DFT results

At the GGA-PBE level, a thin (100)-oriented layer of Ni3Fe2 (around 7 Å thick, {211} surface in the parent cubic setting, substitutional Pd on the outermost Ni sites) shows a density of states within about 0.2 eV of the Fermi level of 1.050 states/eV per atom, a spin polarisation near the Fermi level of -72.28 % and a largest spin moment on one atom of 2.917 μB.